Calculated properties

## L12 Pt3Ag [Pm-3m], -0.8% uniaxial strain along [001]
DFT (LDA) results
remark: doubtful
electronic density of states near the Fermi level (within about 0.2 eV): 0.883 states/eV per atom

## CaGa3Ge [Cm]
DFT (r2SCAN) results
electronic density of states near the Fermi level (within about 0.2 eV): 0.244 states/eV per atom
polarization-averaged intraband plasma energy: 4.644 eV
ρ × λ (directional average): 21.87 10⁻¹⁶ Ω m²

## Sr3Al [P4/mmm]
DFT-PBEsol results
electronic density of states near the Fermi level (within about 0.2 eV): 1.053 states/eV per atom
average Fermi velocity: 3.041 10⁵ m/s
modulus of rigidity (Hill average): 11.50 GPa
E_Hill: 28.49 GPa
C11: 34.60 GPa
C12: 8.78 GPa

## NbRuPt2 [P4/mmm, #123]
DFT-PBEsol results
electronic density of states near the Fermi level (within about 0.2 eV): 0.615 states/eV per atom
average Fermi velocity: 4.002 10⁵ m/s
modulus of rigidity (Hill average): 157.7 GPa
E_Hill: 401.5 GPa
C11: 449.6 GPa
C12: 223.0 GPa

## Ca2N2S [C2/c, #15], +0.8% [010] uniaxial strain
DFT (r2SCAN) results
electronic density of states near the Fermi level (within about 0.2 eV): 0.480 states/eV per atom
E_strained − E_unstrained: 0.257 meV per atom
uniaxial tensile stress (negative in compression): 0.533 GPa

## WPt [Pmma, #51]
DFT (r2SCAN) results
electronic density of states near the Fermi level (within about 0.2 eV): 0.587 states/eV per atom
average Fermi velocity: 4.347 10⁵ m/s

## MgCuO2 [Cmme, #67], -3% [010] uniaxial strain
DFT-PBEsol results
electronic density of states near the Fermi level (within about 0.2 eV): 0.243 states/eV per atom
E_strained − E_unstrained: 6.827 meV per atom
uniaxial tensile stress (negative in compression): -7.973 GPa

## Sc4PS4 [I4/m, #87]
hybrid DFT (HSE06) results
electronic density of states near the Fermi level (within about 0.2 eV): 0.232 states/eV per atom

## ZnSc2Au [Fm-3m, #225]
WC results
electronic density of states near the Fermi level (within about 0.2 eV): 0.741 states/eV per atom
average Fermi velocity: 3.904 10⁵ m/s

## CuSnBi [P63mc]
vdW-DF3-opt2 results
electronic density of states near the Fermi level (within about 0.2 eV): 0.432 states/eV per atom

## Mg5Ag [R32], on the lattice of Mg5In
LDA (VWN) results
electronic density of states near the Fermi level (within about 0.2 eV): 0.344 states/eV per atom

## MnZnGa [P4/nmm, #129]
hybrid DFT (HSE06) results
electronic density of states near the Fermi level (within about 0.2 eV): 0.343 states/eV per atom
DOS spin polarization near EF: -20.61 %
maximum local spin moment: 4.241 Bohr magnetons

## ReFePd [P3m1, #156], with the lattice vectors of ReFeNi
HLE17 results
electronic density of states near the Fermi level (within about 0.2 eV): 0.999 states/eV per atom
average Fermi velocity: 3.704 10⁵ m/s

## L12 TiAl3
optB86b-vdW results
electronic density of states near the Fermi level (within about 0.2 eV): 0.596 states/eV per atom
average Fermi velocity: 5.110 10⁵ m/s

## rutile MoO2
WC results
electronic density of states near the Fermi level (within about 0.2 eV): 0.435 states/eV per atom
DOS spin polarization near EF: 36.58 %
maximum local spin moment: 1.064 Bohr magnetons

## TaMo2N3 [R32, #155]
r²SCAN+SOC results
electronic density of states near the Fermi level (within about 0.2 eV): 0.504 states/eV per atom

## Ti4RhPd [P4/mmm, #123], biaxially strained by -2% in the (001) plane
DFT (LDA) results
electronic density of states near the Fermi level (within about 0.2 eV): 0.704 states/eV per atom

## Y2CoGe [Amm2, #38]
hybrid DFT (HSE06) results
electronic density of states near the Fermi level (within about 0.2 eV): 0.533 states/eV per atom
average Fermi velocity: 3.116 10⁵ m/s

## Nb5Ni [Cmmm, #65], at 10 GPa
DFT (r2SCAN) results
electronic density of states near the Fermi level (within about 0.2 eV): 0.891 states/eV per atom

## TaMoCuPt [Pmmm]
DFT (LDA) results
electronic density of states near the Fermi level (within about 0.2 eV): 0.924 states/eV per atom
average Fermi velocity: 3.865 10⁵ m/s

## CaGeN [P4/nmm, #129], +3% [001] uniaxial strain
SCAN results
electronic density of states near the Fermi level (within about 0.2 eV): 0.166 states/eV per atom

## SrCu2Sn2 [C2/m, #12], +2% [001] uniaxial strain
hybrid DFT (HSE06) results
electronic density of states near the Fermi level (within about 0.2 eV): 0.301 states/eV per atom
E_strained − E_unstrained: 3.767 meV per atom
uniaxial tensile stress (negative in compression): 2.623 GPa

## SrZnSi [P63/mmc]
HSE12s results
electronic density of states near the Fermi level (within about 0.2 eV): 0.118 states/eV per atom

## Ti3Mo2 [R-3m, #166], biaxially strained by +1% in the (0001) plane
hybrid DFT (HSE06) results
electronic density of states near the Fermi level (within about 0.2 eV): 0.727 states/eV per atom
E_strained − E_unstrained: 3.808 meV per atom
average of the two in-plane principal stresses (tension taken as positive): 3.325 GPa

## LaYAuPd [F-43m, #216], with the lattice vectors of LaYIrPd
rVV10 results
electronic density of states near the Fermi level (within about 0.2 eV): 0.828 states/eV per atom
average Fermi velocity: 4.420 10⁵ m/s

## HgHfPd [P4/nmm]
rMS-RPBEl results
electronic density of states near the Fermi level (within about 0.2 eV): 0.506 states/eV per atom

## PdNiSn [P4/nmm, #129]
DFT (r2SCAN) results
electronic density of states near the Fermi level (within about 0.2 eV): 0.254 states/eV per atom
polarization-averaged intraband plasma energy: 3.332 eV
unscreened plasma energy in the basal plane: 3.463 eV
free-carrier plasma energy in the c direction: 3.054 eV
ρ × λ (directional average): 25.09 10⁻¹⁶ Ω m²
in-plane ρλ product: 23.12 10⁻¹⁶ Ω m²

## Li2Zn [Cmcm, #63]
OFR2 results
electronic density of states near the Fermi level (within about 0.2 eV): 0.394 states/eV per atom

## Zr2CO [R-3m, #166], -1% [0001] uniaxial strain
AM05 results
electronic density of states near the Fermi level (within about 0.2 eV): 0.292 states/eV per atom
average Fermi velocity: 6.989 10⁵ m/s
E_strained − E_unstrained: 1.039 meV per atom
uniaxial tensile stress (negative in compression): -2.475 GPa

## Ti2V3 [Fmmm, #69]
DFT (LDA) results
electronic density of states near the Fermi level (within about 0.2 eV): 1.721 states/eV per atom

## CaCo2SiSb [I4mm], -1.2% biaxial strain in the (001) plane
DFT-PBEsol results
electronic density of states near the Fermi level (within about 0.2 eV): 0.549 states/eV per atom
E_strained − E_unstrained: 2.130 meV per atom
average of the two in-plane principal stresses (tension taken as positive): -1.946 GPa

## Ca2AuCu [Amm2, #38]
hybrid DFT (HSE06) results
electronic density of states near the Fermi level (within about 0.2 eV): 0.436 states/eV per atom
average Fermi velocity: 6.180 10⁵ m/s